{"compound": "Zr-Ir-Al compound ZrIr₆Al₅", "space_group": "Cmmm", "system": "(010) slab, 12.5 Å thin film", "method": "r2SCAN", "nearest-neighbor distance averaged over all atoms [Å]": 2.597, "z_max − z_min of the slab's atomic positions [Å]": 10.78, "minimum interatomic distance [Å]": 2.559}
{"compound": "Rh-Co compound RhCo", "space_group": "I4₁/amd", "system": "(110) slab, 10.2 Å thin film", "method": "PBEsol", "nearest-neighbor distance averaged over all atoms [Å]": 2.501, "z_max − z_min of the slab's atomic positions [Å]": 8.804, "minimum interatomic distance [Å]": 2.475}
{"compound": "zirconium rhodium germanide ZrRh₆Ge₄", "space_group": "P6̄m2", "system": "neutral C at an interstitial site (Cᵢ), 33-atom host supercell, chemical potentials taken from the elemental phases", "method": "BLYP", "remark": "doubtful: it includes the strain energy of another functional's geometry", "formation energy E_f [eV]": 2.12}
{"compound": "monoclinic Rb₂KYF₆", "system": "neutral F monovacancy (V_F) (site 2 of 3), 40-atom host supercell", "method": "HSE06", "maximum displacement of a host atom from its unrelaxed position [Å]": 0.143}
{"compound": "Mg₂V₂O₇ (magnesium pyrovanadate)", "space_group": "P1̄", "system": "As replacing O (As_O) (site 2 of 7), x_As = 7.14%", "method": "HSE06", "theoretical HOMO-LUMO gap [eV]": 1.991, "total magnetic moment per cell [Bohr magnetons]": 1, "maximum local spin moment [Bohr magnetons]": 0.933}
{"compound": "W₂ReS₃Se₃", "space_group": "Cm", "system": "two-dimensional crystal, 2-layer-thick film", "method": "HSE06+D3(BJ)", "remark": "doubtful", "work function [eV]": 3.74}
{"compound": "Heusler VNi₂Al (110)", "system": "4.1 Å thin film", "method": "HSE06", "remark": "doubtful: it includes the strain energy of another functional's geometry", "surface energy γ [J/m2]": 2.06}
{"compound": "Co-Au-Sn compound CoAuSn₆", "space_group": "R3̄", "system": "Pd replacing Au (Pd_Au), 1 out of 4", "method": "r2SCAN", "density of states within about 0.4 eV of the Fermi energy [states/eV per atom]": 0.513}
{"compound": "Sr-Au-Ag compound SrAu₂Ag₂", "space_group": "I4/mmm", "system": "(100) slab, 6.2 Å thin film", "method": "PBEsol", "surface energy γ [J/m2]": 0.92}
{"compound": "zirconium aluminum nitride Zr₅Al₃N", "space_group": "P6₃/mcm", "system": "C replacing N (C_N), 1 out of 4", "method": "MACE-MPA-0 (machine-learned potential)", "ΔE_sub [eV]": 1.76}
{"compound": "Hf₄BiAsP₂ (112̄0)", "space_group": "P6̄m2", "system": "5.6 Å thin film", "method": "PBEsol", "work function [eV]": 4.12}
{"compound": "delafossite copper(I) gallium oxide", "system": "Re replacing Ga (Re_Ga), x_Re = 25%", "method": "r2SCAN", "remark": "doubtful: the moment doesn't fit the electron count, so bands are partly filled on this k-mesh", "total magnetic moment per cell [Bohr magnetons]": 2.139, "maximum local spin moment [Bohr magnetons]": 1.328}